Calculated properties

| Formula | Symmetry | Theory | Result |
|---|---|---|---|
| tetragonal K2ScAlO4 | I-4 | r²SCAN shifted to the HSE06 gap | RI (long-wavelength limit) 1.66; high-frequency dielectric constant 2.75; index of refraction at 589 nm 1.68; long-wavelength refractive-index anisotropy 0.014; Δn at 589 nm 0.014; Abbe number V_d 46 |
| YIr2Al5 | Immm | r2SCAN meta-GGA | bare conduction-electron plasma energy E_p 4.89 eV; smallest principal Drude plasma energy ħω_p 4.47 eV; lowest volume plasmon energy E_p 17.34 eV; −ε′/ε″ (633 nm) 0.22; solar absorptance of an opaque sample 38 %; visible light transmission (VLT) through a 10 nm film 24 % |
| cubic Ra2CrPaO6 | Fm-3m | r²SCAN+U | theoretical smallest valence-to-conduction band separation at the same k-point 2.89 eV; theoretical E_g^SOC 2.82 eV |
| orthorhombic V3Ni2Rh3 | Immm | r2SCAN meta-GGA | bulk elastic modulus 232 GPa |
| CsBiMgF6 | Imma | HSE06 hybrid DFT | theoretical bandgap energy 5.56 eV |
| CaZnP2O7 | P21/c | r2SCAN meta-GGA | single-crystal elastic constant C46 -6.8 GPa |
| triclinic Ge7Si25 | P1 | r2SCAN meta-GGA | average Bader charge of Ge -0.30 e; average Bader charge of Si 0.08 e |
| triclinic Mg3Ti2VN6 | P-1 | r2SCAN meta-GGA | theoretical logarithmic volume derivative of the minimum direct bandgap -1.31 eV; log-log slope of magnetic moment versus volume 1.02; hydrostatic bulk modulus 187 GPa |